Calculated properties

HSE06 on r²SCAN geometries run on reduced-density amorphous InGaZnO₄ (ρ = 5.53 g cm⁻³), O atom (bonded to 1 In, 1 Ga and 1 Zn; 2.84 Å from the defect) at interstitial H (charge -1; as H on metal; nearest metals Zn at 1.6 Å, Zn at 1.7 Å, In at 3.2 Å, In at 3.4 Å and Zn at 3.4 Å) (remark: such values missed their lab check; a learned potential made the glass; usually not the lowest form at this charge) finished: ¹⁷O quadrupolar coupling constant C_Q = 5.24 MHz
LAK on r²SCAN geometries run on amorphous phase of In-Ga-Zn-O with 2:2:1 cation stoichiometry, O atom (neighbours Zn at 1.91 Å (which has 4 O), Ga at 1.95 Å (6 O), Ga at 1.97 Å (4 O); 2.42 Å from the defect) at interstitial H (charge -1; as H on metal; nearest metals In at 1.8 Å, Ga at 1.9 Å, Zn at 3.3 Å, In at 3.4 Å and In at 3.4 Å) (remark: such values missed their lab check; a learned potential made the glass; usually not the lowest form at this charge; includes a lasting rearrangement of the glass) finished: ¹⁷O quadrupolar coupling constant C_Q = 4.84 MHz, electric-field-gradient (EFG) asymmetry η = 0.69
DFT (r2SCAN) run on amorphous In-Ga oxide (In:Ga = 3:1), O atom (bonded to 3 In and 1 Ga at 2.10 to 2.19 Å), defect-free, quenched sample 4 (remark: such values missed their lab check; a learned potential made the glass) finished: ¹⁷O quadrupolar coupling constant C_Q = -1.50 MHz, electric-field-gradient (EFG) asymmetry η = 0.71
LAK on r²SCAN geometries run on amorphous phase of In-Ga-Zn-O with 3:2:1 cation stoichiometry, O atom (bonded to 1 In and 2 Ga; 2.60 Å from the defect) at interstitial H (charge -1; as a hydroxyl; nearest metals Zn at 2.3 Å, In at 2.5 Å, Ga at 2.6 Å, In at 2.8 Å and In at 3.4 Å) (remark: such values missed their lab check; a learned potential made the glass; it may ionize in a larger cell; metals trap two of the electrons, and in HSE06 such forms are almost never as stable as charge +1) finished: ¹⁷O quadrupolar coupling constant C_Q = 2.88 MHz
LAK on r²SCAN geometries run on amorphous In-Zn-O with In:Zn = 5:1, O atom (bonded to 4 In; 3.53 Å from the defect) at an O vacancy holding one H (charge +1; as H on metal; the missing O was bonded to 3 In; nearest metals In at 2.1 Å, In at 2.3 Å, In at 2.5 Å, In at 3.1 Å and In at 3.2 Å) (remark: such values missed their lab check; a learned potential made the glass) finished: ¹⁷O quadrupolar coupling constant C_Q = 2.86 MHz
DFT (r2SCAN) run on amorphous Ga2O3, O atom (bonded to 3 Ga; 2.45 Å from the defect) at an O vacancy holding one H (charge -1; as H on metal; the missing O was bonded to 3 Ga; nearest metals Ga at 1.7 Å, Ga at 1.9 Å, Ga at 2.3 Å, Ga at 3.4 Å and Ga at 3.6 Å) (remark: such values missed their lab check; a learned potential made the glass; metals trap two of the electrons, and in HSE06 such forms are almost never as stable as charge +1) finished: ¹⁷O quadrupolar coupling constant C_Q = 5.97 MHz, electric-field-gradient (EFG) asymmetry η = 0.36
DFT (r2SCAN) run on amorphous phase of In-Ga-Zn-O with 1:1:2 cation stoichiometry, O atom (bonded to 1 Ga and 3 Zn; 2.88 Å from the defect) at an O vacancy holding one H (charge -1; as H on metal; the missing O was bonded to 1 In and 2 Zn; nearest metals Zn at 1.9 Å, Zn at 2.3 Å, Zn at 2.9 Å, In at 2.9 Å and Zn at 3.3 Å) (remark: such values missed their lab check; a learned potential made the glass; it may ionize in a larger cell; metals trap two of the electrons, and in HSE06 such forms are almost never as stable as charge +1; includes a lasting rearrangement of the glass) finished: ¹⁷O quadrupolar coupling constant C_Q = -2.51 MHz, electric-field-gradient (EFG) asymmetry η = 0.72
LAK on r²SCAN geometries run on amorphous phase of In-Ga-Zn-O with 1:3:2 cation stoichiometry, O atom (bonded to 2 In and 1 Ga at 1.84 to 2.19 Å), quenched sample no. 4, free of defects (remark: such values missed their lab check; a learned potential made the glass) finished: ¹⁷O quadrupolar coupling constant C_Q = 4.65 MHz